Calculated properties

| Compound | Symmetry | Case | Functional | Remark | Result |
|---|---|---|---|---|---|
| monoclinic HfO2 | P2_1/c, monoclinic | Ti-vacancy pair (Ti_Hf–Vac_O), charge +2, on the O site with 3 Hf at 2.04 to 2.14 Å | r²SCAN | such values missed their lab check | initial-state O 1s core-level shift ΔE_B with respect to the perfect crystal for the atom at 3.0 Å from the defect centre 0.63 eV; initial-state O 1s core-level shift ΔE_B with respect to the perfect crystal for the atom at 3.1 Å from the defect centre 0.40 eV; initial-state O 1s core-level shift ΔE_B with respect to the perfect crystal for the atom at 3.2 Å from the defect centre 0.55 eV; initial-state O 1s BE shift vs. pristine bulk (one atom at 3.3 Å from the defect center, lower-valued of 2 distinct environments there) 0.41 eV; O 1s BE(defective) − BE(pristine), initial state only, single atom, higher-valued of 2 kinds of site at 3.3 Å from the defect centre 0.92 eV; initial-state O 1s core-level shift ΔE_B with respect to the perfect crystal for the atom at 5.2 Å from the defect centre 0.74 eV |
| clean TiN(100) | - | reaction SiMe2Cl2 → SiMe2Cl* + Cl* (SiMe2Cl2 = dichlorodimethylsilane), 1.16 nm² cell, gas at 10 Pa | transition-state theory on rev-vdW-DF2//r²SCAN+rVV10 | this method missed its lab check on sticking probabilities; a lower path may exist | Arrhenius activation energy for reaction from the adsorbed state (250 °C) 0.20 eV; lg(k/s⁻¹) for the reaction starting from the adsorbed state, 250 °C 10.9; log10 k_r (reverse reaction, k_r in s⁻¹) at 250 °C 9.4; log10 of the forward rate per site in s⁻¹ at 250 °C, ignoring the reverse reaction 4.3 |
| gaseous ClCO | - | name: chloroformyl radical | ωB97M-V//ωB97X-D3(BJ) | - | change in cation energy upon geometry optimization from the neutral structure -1.83 eV; change in anion energy upon optimization from the neutral structure to loosely bound fragments -1.95 eV |
| dissociation step Al(CH3CH(CH2)CH3)2Cl(ad) → Al(CH3CH(CH2)CH3)2(ad) + Cl(ad) on the Al/Rh-terminated RhAl(110) slab | - | - | rev-vdW-DF2 | - | Al–Cl distance in the transition state, breaking bond 3.22 Å; TS imaginary mode frequency with a frozen slab (absolute value) 13 cm⁻¹; net adsorbate charge at the transition state from Bader analysis -0.08 e; zero-point vibrational energy correction to the forward reaction barrier 0.02 eV |
| Pt(111)/w-Al0.67Sc0.33N(0001)/Pt(111) capacitor in short circuit | - | 8 cation planes thick, ordered alloy with zigzag chains of the rarer cation, fcc Pt strained to fit the film, single domain, with 1 N added for each outermost cation at its top interface | spin-polarized r²SCAN+rVV10 on geometries relaxed without spin | not checked against measurements; an interface reacted | energy difference between polarization states (up minus down) -1.34 J/m² |
| H interstitial in 5:1:6 (In:Ga:Zn) amorphous In-Ga-Zn oxide | - | mean over samples, Fermi level at the conduction band minimum, against ½H2 | DD-PBE0 | a learned potential made the glass; the activation energy is too high, to judge by measurements | E_f + E_m (lowest formation energy, long-range migration barrier), q = +1 0.30 eV |
| gas-phase dissociation Hf(OMe)4(OH2)⁺ → Hf(OMe)3(OH2) + OCH3⁺ (rearranged) | - | - | ωB97M-V//ωB97X-D3(BJ) | not checked against measurements | ΔE_diss(0 K) 3.91 eV |
| amorphous Ga2O3 | - | Ga atom (neighbours O at 1.77, 1.82, 1.85 and 1.88 Å; nearest metal Ga at 2.75 Å; 4.29 Å from the defect) at an O vacancy holding one H (charge 0; as H on metal; the missing O was bonded to 3 Ga; nearest metals Ga at 1.8 Å, Ga at 1.9 Å, Ga at 2.1 Å, Ga at 3.1 Å and Ga at 3.3 Å) | LAK on r²SCAN geometries | not checked against measurements; a learned potential made the glass; the isotropic part lacks core polarization; this form is never the stable one in HSE06 | a_iso for ⁶⁹Ga 50.7 MHz; ⁶⁹Ga principal HFCC (smallest in magnitude) 48.2 MHz; intermediate-magnitude ⁶⁹Ga A-tensor principal component 49.5 MHz; principal ⁶⁹Ga HFCC (largest in magnitude) 54.4 MHz |